Computed values

DSH run on RbAgSc₂S₄ in P6̄m2, keeping the RbKSc₂S₄ lattice finished: calculated lowest direct bandgap = 3.512 eV
GGA-PBEsol run on Mg₃Ga in I4/mmm finished: formation energy from the elements = -0.1 eV atom⁻¹
GGA-PBEsol run on antifluorite dimagnesium carbide (remark: without LO-TO splitting) finished: top zone-centre optical mode = 404 cm^-1
r2SCAN+rVV10+SOC run on AgBa₂Br₅ in C2/c (remark: doubtful: it includes the strain energy of another functional's geometry) finished: formation energy from the elements = -2.2 eV atom⁻¹
HSE run on ZnCd₃S₂Se₂ in Cm finished: mass per unit volume = 5.046 g/cm³, mean nearest-neighbour (NN) spacing = 2.494 angstrom, lattice parameter a = 15.35 angstrom, b-axis length = 4.180 angstrom, cell parameter along the c axis = 7.231 angstrom, conventional-cell β = 117.6 °
r2SCAN+rVV10 run on InGaYP₃ in P6₃mc finished: calculated bandgap energy = 1.0 eV
r²SCAN run on RbCeS2 in R-3m, +2.4% uniaxial strain along [1-100], other dimensions held finished: largest on-site spin moment = 1.002 μB, ΔE vs. the undeformed cell = 4.203 meV/atom, uniaxial stress (tension positive) = 1.833 GPa
PBEsol on HSE06 bands + SOC run on zinc-blende CdSe in F-43m, +3% biaxial strain in the (111) plane finished: electron mobility averaged over all directions at 300 K = 700.9 cm²/Vs, mean μe in the strained plane at 300 K = 703.3 cm²/Vs, out-of-plane component of the electron mobility μn under in-plane strain (300 K) = 696.1 cm²/Vs, μp at 300 K (isotropic average) = 59.66 cm²/Vs, mean mobility of holes parallel to the strained plane at 300 K = 34.11 cm²/Vs, mobility of holes along the normal to the strained plane at T = 300 K = 110.8 cm²/Vs [observed: unstrained CdSe (zincblende, F-43m): hole mobility 10 cm²/(V s) (intrinsic); unstrained CdSe (β, F-43m): electron mobility 500 cm²/(V s) (single crystal, 300 K, largest measured, nearly pure)]
r²SCAN run on TiNi₃In₂ in P4/mmm finished: ab-plane electron-phonon resistivity at 300 K = 17.44 μΩ cm, c-axis ρe-ph at 300 K = 60.55 μΩ cm, EPC constant λ = 0.309, average distance an electron travels between collisions at 300 K = 8.272 nm
PBEsol+DMFT run on L10 NiFe in P4/mmm, +1.5% biaxial strain in the (110) plane finished: calculated bandgap energy = 0.0 eV
r2SCAN+D3(BJ)-ATM run on β-aluminum titanate, [010] axis strained uniaxially by +1.2% finished: average high-frequency dielectric constant = 3.855, orientationally averaged refractive index in the long-wavelength limit = 1.964 [observed: unstrained Al2TiO5 (Cmcm): refractive index 2.06 (at 589 nm, greatest principal value)]
mBJ run on CaZrRhAl in F4̄3m finished: calculated lowest direct bandgap = 1.058 eV
HSE run on NaGaGeO₄ in I4̄ finished: calculated lowest direct bandgap = 5.306 eV, mh* (harmonic average over directions) = 2.480 m0
DD-RSH-CAM run on ScZnAlO4 in R3m finished: calculated bandgap energy = 6.6 eV
r2SCAN+SOC run on MoSi2-type Au₂Al, +3% (110) biaxial strain finished: volume = 17 Å3/atom
r2SCAN+SOC run on Mo₅NbRh₂ in P4̄m2 finished: volume = 16 Å3/atom